Compound	Space group	Functional	Energy of formation [eV/atom]
WNbS₄	P-6m2	HSE06+D3(BJ)	-1.12